Computed values

Q: What does RPBE on rescaled r²SCAN geometries give for a freestanding 1.15-nm-thick (111)-oriented thin film of cubic Nb (niobium) (space group Im-3m) (12-layer slab at 300 K, current in the [10-1] direction) (remark: not checked against measurements; functionals differ widely on its moments)?
A: The ballistic conductance per width (Fermi level shifted by -0.2 eV) is 11.9 G₀/nm, the ballistic conductance per width (Fermi level shifted by -0.1 eV) is 7.18 G₀/nm, the ballistic conductance per width (Fermi level shifted by +0.1 eV) is 7.42 G₀/nm and the ballistic conductance per width (Fermi level shifted by +0.2 eV) is 8.27 G₀/nm.